Calculated properties

formula & symmetry & system & theory & remark & result \\
\hline
MgHfN2 & R-3m & - & B3PW91 & - & calculated direct band gap 3.906 eV \\
PdNi2Sn4 & R-3m & at 16 GPa & DFT-LDA & - & calculated band-gap energy 0.00 eV \\
SrAl2S4 & I422 & -0.8% biaxial strain in the (110) plane & r2SCAN meta-GGA & - & static k value 8.7 \\
CaSb2S4 & R-3m & - & BEEF-vdW & - & mh* (harmonic average over directions) 1.010 m₀ \\
CdMgSSe & Pm & - & DFT (PBEsol) & - & static k value 8.4 \\
inverse perovskite Sr3SnO & - & -1.2% biaxial strain in the (001) plane & DFT-LDA & - & average volume per atom 25.1 Å^3/atom \\
AlCo2Ni & P4/mmm & - & r²SCAN+rVV10 & - & magnetic moment 0.78 μ_B/atom \\
BaSrSnO4 & Cmcm & - & r2SCAN meta-GGA & - & me* 0.38 m₀ \\
Na3HCl2 & P-3m1 & - & r2SCAN meta-GGA & - & average volume per atom 19.7 Å^3/atom \\
ZrMn2Co2Cu & Imm2 & - & DFT-LDA & not the ground state & calculated band-gap energy 0.00 eV \\
Y6Cd2AlIn3 & I4mm & - & DFT (PBEsol) & - & calculated band-gap energy 0.00 eV \\
InGa3P3Sb & R3m & - & r2SCAN meta-GGA & - & ΔHf -0.35 eV per atom \\
ordered Mg0.75Zn0.25Se & Amm2 & - & r2SCAN meta-GGA & - & ΔHf -1.27 eV per atom \\
VNi5 & F-43m & - & DFT (PBEsol) & - & νH 0.287; longitudinal acoustic velocity (polycrystalline average) 6.657 km s⁻¹; vt (polycrystal) 3.641 km s⁻¹; θD from the mean sound velocity 543.9 K \\
SrPtO3 & Cmcm & - & HSE06 hybrid DFT & doubtful & me* 1.08 m₀ \\
HgZn4SeTe4 & Cm & - & r2SCAN meta-GGA & - & lowest zone-centre optic mode frequency (negative when imaginary) 26.05 1/cm \\
CaMgSeS & Amm2 & -1.2% uniaxial strain along [010] & TASK & - & calculated direct band gap 4.302 eV \\
B2Cl3I3 & P-6 & at 1 GPa & DD-PBE0 & - & calculated band-gap energy 4.74 eV \\
ordered Ga0.25Al0.75N & C2/m & -3% biaxial strain in the (001) plane & DFT (PBEsol) & - & strain energy Es 29.28 meV per atom; average in-plane normal stress (+ tensile, − compressive) -19.22 GPa \\
Rb2LiIrBr6 & P-3m1 & -1.2% biaxial strain in the (11-20) plane & DFT (PBEsol) & - & static k value 8.3 \\
Sn2Ge2Se2STe & Pm & - & rev-vdW-DF2 & - & me* 0.33 m₀ \\
YZrCu2Ge2 & P-6m2 & - & PET-MAD-S 1.6 (machine-learned potential) & - & elastic tensor component C44 64.86 GPa; νH 0.279; longitudinal acoustic velocity (polycrystalline average) 5.244 km s⁻¹; vt (polycrystal) 2.902 km s⁻¹; θD from the mean sound velocity 367.7 K \\
ZrGa2-type TiAl2 & - & -2% biaxial strain in the (100) plane & HSE06 hybrid DFT & - & electronic DOS in a window of about ±0.2 eV centered on the Fermi energy 0.288 states/eV per atom; strain energy Es 9.966 meV per atom; average in-plane normal stress (+ tensile, − compressive) -5.336 GPa \\
Ag2SiTeO6 & R3 & - & SevenNet-0 (machine-learned potential) & - & ΔHf -1.21 eV per atom \\